Simulation summary

Task: estimate the r2SCAN meta-GGA result for HfZrTiNi$_2$Pd$_2$As$_4$ [#6].
Answer: Bader partial charge averaged over Hf sites 1.75 e, Bader partial charge averaged over Zr sites 1.66 e, Bader partial charge averaged over Ti sites 1.41 e, Bader partial charge averaged over Ni sites -0.13 e, Bader partial charge averaged over Pd sites -0.48 e and Bader partial charge averaged over As sites -0.90 e

Q: What does HSE06 hybrid DFT give for PdPt$_2$Se$_6$ [#162]?
A: The bandgap calculated with spin–orbit coupling (SOC) is 0.00 eV.